Computed values

epsilon-FeO(OH) was studied in DFT (HSE06), where its bandgap of the HSE06 calculation used as input to G0W0 equals 3.21 eV.
Within DFT (HSE06), cubic MnO2 [Fd-3m, no. 227] (start: HSE06) is found to have a bandgap of the HSE06 calculation used as input to G0W0 of 3.13 eV.
monoclinic TlCu2O4 [C2/c, no. 15] (start: HSE06) was studied in DFT (HSE06), where its bandgap of the HSE06 calculation used as input to G0W0 equals 1.60 eV.
monoclinic MnV2O6 was studied in DFT (HSE06), where its bandgap of the HSE06 calculation used as input to G0W0 equals 2.17 eV.
Within DFT (HSE06), tetragonal Li2Mn2O3 [I-4m2, no. 119] (start: HSE06) is found to have a bandgap of the HSE06 calculation used as input to G0W0 of 3.03 eV.
Within DFT (HSE06), triclinic LiFe3O4 [P1, no. 1] (start: HSE06) is found to have a bandgap of the HSE06 calculation used as input to G0W0 of 1.11 eV.
Within DFT (HSE06), rhombohedral KZnCrO3 [R3m, no. 160] (start: HSE06) is found to have a bandgap of the HSE06 calculation used as input to G0W0 of 4.22 eV.
hexagonal MnO [P-6m2, no. 187] (start: HSE06) was studied in DFT (HSE06), where its bandgap of the HSE06 calculation used as input to G0W0 equals 2.93 eV.